A sheet of HfTaSe4 (-1% uniaxial strain in its plane, at right angles to a shortest lattice vector) was studied in PBEsol, where its density of states within about 0.2 eV of the Fermi level equals 0.370 states/eV per atom. Cd2SeTe [P3m1] was studied in MACE-MPA-0 (machine-learned potential) (remark: without LO-TO splitting), where its top optical phonon equals 153 cm⁻¹. A 2D form of MoReSe$_{4}$ was studied in PBE, where its work function equals 4.30 eV. Mg$_{2}$CdZnO$_{4}$ [P4/mmm, no. 123] (biaxially strained by -2% in the (110) plane) was studied in MACE-MPA-0 (machine-learned potential), where its lowest optical phonon at the zone centre (negative if imaginary) equals 98.81 cm⁻¹.